Computed values

With PBE, we obtain for the point defect Zr_Hf (site 2 of 2) in Hf₃N₄Ti (space group P-1, #2) (biaxially strained by +1.5% in the (010) plane ({110} in cubic notation), substituted fraction 1/12) a density of electronic states g(E) within roughly 0.4 eV on either side of the Fermi level of 0.383 states/eV per atom.

With r²SCAN, we obtain for Co₄FeNi₃ (space group P3m1, #156) a density of electronic states g(E) within roughly 0.4 eV on either side of the Fermi level of 0.874 states/eV per atom, a spin polarisation near the Fermi level of -69.65 % and a highest spin moment of any atom of 2.674 μB.

Calculations on C₆Li (space group P6/mmm, #191) ((0001) biaxial strain, ε∥ = -3%) with GFN1-xTB (tight binding) yield a density of electronic states g(E) within roughly 0.4 eV on either side of the Fermi level of 0.190 states/eV per atom.

With SCAN, we obtain for the neutral point defect Vac_Ta in CN₂Nb₂Ta (space group P3m1, #156) (cell size N_atoms = 24) a density of electronic states g(E) within roughly 0.4 eV on either side of the Fermi level of 0.309 states/eV per atom.

With PBE, we obtain for the neutral point defect Nb_Al (next to 8 Al, 3 Nb and 1 Ta) in Al₆NbTa (space group C2/m, #12) (cell size N_atoms = 24) a density of electronic states g(E) within roughly 0.4 eV on either side of the Fermi level of 0.335 states/eV per atom.

With PBE, we obtain for the neutral point defect In_Cl in ClIn₂PPd₃ (space group R3m, #160) (cell size N_atoms = 28) a density of electronic states g(E) within roughly 0.4 eV on either side of the Fermi level of 0.392 states/eV per atom.

Calculations on GeHfSi₃Ti (space group C2, #5) with PBEsol yield a density of electronic states g(E) within roughly 0.4 eV on either side of the Fermi level of 0.337 states/eV per atom.

Calculations on O substituting for C (next to 3 Ge and 1 Si) in GeSi3C (space group P1) (1 in 6) with GFN1-xTB (tight binding) yield a density of electronic states g(E) within roughly 0.4 eV on either side of the Fermi level of 0.078 states/eV per atom.